Calculated properties

Calculations on In-substituted GaN in the layered hexagonal phase, kept flat, with In at 16.7% cation-site occupancy (Ga40In8N48 SQS supercell, one configuration, coherent with wurtzite (0001) at -2% biaxial strain) with r²SCAN (remark: not checked against measurements) yield a ΔE relative to the wurtzite film of 621.7 meV per formula unit. With r²SCAN, we obtain for Be-substituted ZnO in the layered hexagonal phase, kept flat, with Be at 8.33% cation-site occupancy (Zn44Be4O48 SQS supercell, one configuration, coherent with wurtzite (0001) at +1% biaxial strain) (remark: not checked against measurements) a ΔE relative to the wurtzite film of 199.4 meV per formula unit.